Simulation summary

## H-covered 4H-SiC(000-1) with bilayer steps, apart from the reacting sites, reaction C3H8(g) → CH(CH3)2* + H* (dissociative adsorption; CH(CH3)2 goes to the Si atom and H to the C atom) at an atom of a step's edge and the lower terrace's nearest (bare Si and bare C), 2.62 nm² surface cell
r²SCAN+rVV10 results
TS distance between the C and Si atoms that become bonded: 2.46 Å
TS distance between the H and C atoms that become bonded: 1.74 Å
transition-state interatomic distance of the C–H bond broken in the reaction: 1.34 Å
minimum possible magnitude of the imaginary frequency at the saddle point: 1141 cm⁻¹

## amorphous SiO2 with 4.1 OH per 100 Å² of surface, reaction hexyne → C6H10(HO)* (in which the surface's Si-O bond parts, with what it took from the surface in brackets; hexyne = 3-hexyne), 1.45 nm² supercell
r²SCAN+rVV10 results
remark: one patch of a glass that a learned potential made; the slab has a lower form
C–Si separation at the saddle point for the bond that forms: 2.04 Å
C–O separation at the saddle point for the bond that forms: 1.89 Å
Si–O separation at the saddle point for the bond that breaks: 1.75 Å
lower bound on the saddle-point imaginary frequency: 294 cm⁻¹